Calculated properties

Q: What does GGA-PBEsol give for interstitial H at the (110) twin boundary in monoclinic HfO2 (q = +1, areal solute density of 1 per 1.15 nm²) (remark: not checked against measurements; no finite-size charge correction)?
A: The segregation energy from an interstitial site in bulk HfO2 (negative if bound) (most stable site) is -0.23 eV.